cubic vanadium monoxide | revTPSS | ΔE_f -1.83 eV/atom; vs measured: formation enthalpy = -431.8 kJ/mol (face-centred cubic, 298 K)